HSE06 + SOC predicts that hexagonal lithium barium arsenide (LiBaAs) (P-6m2) has a S_a (undoped, 600 K) of -320 uV/K and a thermopower S (undoped, c direction, 600 K) of -169 uV/K.
r²SCAN+rVV10 predicts that rhombohedral rubidium cerium uranium selenide (Rb3Ce3USe8) (R-3m) has a magnetisation μ_0M of 0.11 T.
r2SCAN predicts that monoclinic ZnNaPO4 (P21/c) (temp. 300 K) has an intragrain lattice thermal conductivity along a for a grain size of 100 nm of 1.6 W/(m K), a phonon thermal conductivity in the b direction inside one 100 nm grain of 1.7 W/(m K) and a phonon thermal conductivity in the c direction inside one 100 nm grain of 1.9 W/(m K).
r²SCAN with HSE06 band edges gives the point defect Ce(Ga) in cubic gallium aluminum phosphide (GaAl3P4) (P-43m) (in the growth regime where the defect forms most readily) (remark: further charges may be stable) a ΔH_f (E_F = E_VBM + E_g/2) of 2.69 eV.
r²SCAN+rVV10 predicts that Ba2AuSe (Cmcm) has a V_zz(Au) of 13.4 ×10²¹ V/m², an asymmetry parameter of the electric field gradient at Au of 0.07, a size of the Au NMR quadrupolar coupling C_Q of 177 MHz and a frequency of the uppermost Au NQR line of 88.7 MHz.
r²SCAN + SOC predicts that rhombohedral Y-Mg-Fe compound Y3MgFe8 (R3m) has a magnetocrystalline anisotropy constant of -0.069 MJ/m³ and an E_MCA of -0.011 meV per magnetic atom.
r²SCAN + SOC gives V2NiPd3 (Pmm2) a magnetocrystalline anisotropy constant of 0.055 MJ/m³ and an E_MCA of 0.014 meV per magnetic atom.
r²SCAN + SOC gives Hf3Fe8Sn (R3m) a μ_orb of Sn (spins ∥ a) of 0.008 μB.
r²SCAN + SOC predicts that tetragonal zinc manganese ruthenium oxide (ZnMnRuO6) (P42nm) has a magnetocrystalline anisotropy constant of 0.93 MJ/m³ and an E_MCA of 0.27 meV per magnetic atom.
r²SCAN + SOC gives monoclinic barium indium oxide (Ba8In8O19) (Cm) (remark: The holes are so heavy that they may hop rather than move in bands, which the calculation assumes) an intrinsic conductivity per unit relaxation time (σ/τ) at T = 900 K of 9e-05 ×10¹⁸ per Ω m s.
r2SCAN gives triclinic potassium mercury palladium fluoride (KHgPd2F8) (P-1) a V_zz(Hg) of 17.3 ×10²¹ V/m² and an asymmetry parameter of the electric field gradient at Hg of 0.57.
r2SCAN predicts that HfRuRhSn (I-4m2) has a ρ × λ (worst axis) of 154 ×10⁻¹⁶ Ω m².
r2SCAN gives tetragonal Mo-Cr-Rh compound MoCr3Rh4 (I4/mmm) a hull distance of 40 meV per atom.
r²SCAN + SOC predicts that electrons in Ta3S2 (Aem2) (remark: The undoped crystal's own electrons and holes change the coefficient by 10 μV/K or more up to 10²⁰ per cm³ at 300 K, up to 10²⁰ at 600 K and up to 10²¹ at 900 K, and the second set's often at heavier doping and lower temperature too. Those values, of which some even have their sign reversed, hang on the overlap, and on giving electrons and holes the same relaxation time. r2SCAN can close a real gap) has a thermoelectric power (TEP) at 300 K with doping of 1e+18 per cubic centimetre of 5 uV/K and a thermoelectric power (TEP) at 300 K with doping of 1e+19 per cubic centimetre of 0 uV/K.
r²SCAN with HSE06 band edges gives the point defect Ta(i) in monoclinic TaLaO4 (in the growth regime where the defect forms most readily) (remark: further charges may be stable) a defect formation energy at the valence band maximum (q = +1) of 0.13 eV.
r²SCAN + SOC predicts that K2MnI2Cl2 (C2/m) has an orbital magnetic moment of manganese with spins along [1 −0.01 0.54] of 0.020 μB and an orbital magnetic moment of manganese with spins along [0.14 0.03 1] of 0.010 μB.
r2SCAN gives the point defect Cr(Al) in melt-quenched amorphous Zr2Al2O7 (mean of the individual site values) (remark: the same calculation in HSE06 failed its lab check; a learned potential made the glass) a (+3/+2) level relative to the valence band maximum of 0.00 eV, a (+2/+1) level relative to the valence band maximum of 0.37 eV, a (+1/0) level relative to the valence band maximum of 1.17 eV, a (0/-1) level relative to the valence band maximum of 3.16 eV, a (+3/+1) level relative to the valence band maximum of 0.18 eV and a (+2/0) level relative to the valence band maximum of 0.77 eV.
r2SCAN predicts that Be2PN3 (Cmc21) (remark: signs depend on the cell's orientation) has a r13 of 0.19 pm/V, a r51 of 0.18 pm/V, a r42 of 0.13 pm/V and a r23 of 0.13 pm/V.
Experimentally, VO2 (P21/c) has a band gap of 0.7 eV (300 K). GW (G0W0 from r²SCAN) predicts that VO2 (C2/m) has a theoretical E_gap of 0.56 eV.
r²SCAN+rVV10 predicts that GeO2(10-11) [P3121] deposited on SiO2(100) [I-42d] has a work of separation per unit area of 1.60 J/m^2 and an interface dipole barrier of -0.31 eV.
r²SCAN+rVV10 gives Ga2AsP(001) [P-4m2] [zincblende (100)] deposited on GaAs(100) [F-43m], coincidence cell 2 a work of separation per unit interface area of 2.38 J/m^2 and an interface dipole potential step of 0.01 eV.
r2SCAN predicts that tetragonal scandium iridium zinc boride (Sc2Ir5ZnB2) (P4/mbm) has an asymmetry parameter of the electric field gradient at B of 0.23.
r²SCAN + SOC predicts that orthorhombic CuYCaTe2Se (Cmcm) (remark: The undoped crystal's own electrons and holes change the coefficient by 10 μV/K or more up to 10¹⁹ per cm³ at 900 K, and the second set's often at heavier doping and lower temperature too. Those values hang on the gap, and on giving electrons and holes the same relaxation time. r2SCAN usually makes a gap too narrow. HSE06 gives these bands a gap of 1.01 eV) has a thermoelectric power of the undoped crystal at 300 K of 108 uV/K.
r2SCAN gives Y3Mg2Ir2PtZn (Amm2) a width of the energy range where the principal components of Re ε differ in sign of 0.00 eV.
r2SCAN gives the point defect Rh(Hf) in melt-quenched amorphous HfO2 (Δμ_Rh = 0 (fcc), Δμ_Hf = 0 (hcp), E_F − E_VBM = 0, site average) (remark: the same calculation in HSE06 failed its lab check; a learned potential made the glass) a defect formation enthalpy in charge state 0 of 9.53 eV, a defect formation enthalpy in charge state -1 of 10.87 eV, a defect formation enthalpy in charge state -2 of 13.40 eV and a defect formation enthalpy in charge state -3 of 16.55 eV.
r2SCAN gives orthorhombic Mn-Zn-Ga compound Mn2ZnGa (Pmmn) a density of electronic states at ε_F of 0.50 per eV per atom.
r²SCAN+rVV10 predicts that orthorhombic UGd3O4Br4 (Amm2) has an overall nucleus-to-nucleus thickness of the 2D sheet of 5.63 Å.
r²SCAN+rVV10 gives I-42d ZnGeAs2(110) on F-43m SiGe(110) (remark: not checked against measurements) a valence band offset (ZnGeAs2 relative to SiGe) of -0.19 eV and a conduction band offset (ZnGeAs2 relative to SiGe) of -0.27 eV.
r2SCAN predicts that amorphous SiO2/largely crystalline HfO2 with a mixed oxide layer of 75% P and 25% Y (remark: a learned potential made the glass) has a threshold voltage shift of -0.420 V and a formation energy per cation from the crystalline oxide of -0.749 eV.
HSE06 + SOC predicts that holes in Rb2KInF6 (I4/m) (remark: The holes are so heavy that they may hop rather than move in bands, which the calculation assumes) has a maximum power factor per unit relaxation time (PF/τ) at 300 K of 24 ×10¹⁰ W/(m K² s), a maximum power factor per unit relaxation time (PF/τ) at 600 K of 22 ×10¹⁰ W/(m K² s) and a maximum power factor per unit relaxation time (PF/τ) at 900 K of 18 ×10¹⁰ W/(m K² s).
GW (G0W0 from r²SCAN) gives kesterite-type SnZnCu2S4 a theoretical E_gap of 1.19 eV.
r²SCAN with HSE06 band edges predicts that the point defect La(Ba) in monoclinic Ga2BaGe2O8 (P21/c) (in the growth regime where the defect forms most readily) (remark: further charges may be stable) has a ΔH_f (E_F = E_VBM + E_g/2) of -0.15 eV.